With PBEsol, we obtain for Ge1 Mg2 N4 Pb1 (Pmn2_1, #31) (in the Mg2SnGeN4 lattice) (remark: doubtful) a mean electronic dielectric constant ε∞ of 6.771 and a polarization-averaged long-wavelength refractive index of 2.602.

With r2SCAN, we obtain for Ta2AuMg (P4/mmm) (on the lattice of Ta2AuAl) (remark: doubtful) a ρab (phonon-limited, 300 K) of 15.38 uOhm cm, a ρph(300 K) along c of 34.51 uOhm cm, an electron-phonon coupling parameter of 0.516 and a mean free path le of conduction electrons at room temperature of 6.534 nm.

Calculations on B1 Ba3 O3 Sb1 (P6_3/mmc, #194) with r2SCAN (remark: doubtful) yield a mh* (harmonic average over directions) of 0.701 m0.

With r2SCAN, we obtain for Ga4AlNAs4 (R3m) (remark: without LO-TO splitting) a top zone-centre optical mode of 695 cm^-1.

Calculations on ordered Sn0.25Si0.75 (R-3m, #166) with r2SCAN yield a ρ of 3.580 g cm⁻³, a mean NN distance of 2.416 Å, a lattice constant a of 4.045 Å, a unit-cell parameter c of 39.85 Å and a mean distance d_avg of the 4 nearest atoms from the Sn site of 2.549 Å.

Calculations on Ba2 O6 Sn1 Ta1 (P4/mmm, #123) ([110] axis strained uniaxially by +1.5%) with WC yield a volume per atom of 14.5 Å^3/atom.

Calculations on Mg3 Se2 Te1 (Imm2, #44) with r2SCAN yield a lowest zone-center optical phonon frequency (negative if imaginary) of 62.91 cm^-1, a mean electronic dielectric constant ε∞ of 4.537 and a polarization-averaged long-wavelength refractive index of 2.130.

With HSEsol, we obtain for MgCdSTe (P3m1) (-0.5% uniaxial strain along [0001]) a volume per atom of 28.2 Å^3/atom.